Simulation summary

formula & symmetry & system & theory & cell volume per atom [Å³/atom] \\
\hline
Sn7Si2C3 & P3m1 & at 4 GPa & PBEsol & 19.4 \\